Simulation summary

We ran DFT (r2SCAN) on indium on the gallium site complexed with tin on the gallium site (In_Ga–Sn_Ga) in gallium mononitride (defect charge of +1) and found that its Bader atomic charge at a single Ga site (distance to defect centre: 4.0 Å) is 1.62 e, its Bader atomic charge at a single Ga site (distance to defect centre: 4.2 Å) is 1.62 e, its Bader atomic charge at a single Ga site (distance to defect centre: 4.3 Å) is 1.62 e, its Bader atomic charge at a single N site (distance to defect centre: 4.6 Å) is -1.62 e, its average Bader charge of 2 Ga atoms 4.6 Å from the defect center is 1.62 e and its average Bader charge of 2 Ga atoms 4.7 Å from the defect center is 1.62 e.
When Ta on Ga's site in zinc-blende GaP (F-43m) (charge +2, atom: Ga with 4 P at 2.35 to 2.43 Å, 3.9 Å from the defect) is calculated with DFT (r2SCAN), the ground-state Bader charge of Ga is 0.80 e and the Ga Bader charge variation ΔQ with respect to the perfect lattice is 0.00 e.
When N on O's site next to Zn on Ga's site in β-Ga2O3 (C2/m) (charge 0, on the O site with 3 Ga at 1.84 to 1.94 Å and the Ga site with 4 O at 1.84 to 1.87 Å, atom: Ga with 3 O at 1.84 to 1.87 Å and 1 N at 1.93 Å, 1.9 Å from the defect) is calculated with DFT (r2SCAN), the ground-state Bader charge of Ga is 1.84 e and the Ga Bader charge variation ΔQ with respect to the perfect lattice is -0.07 e.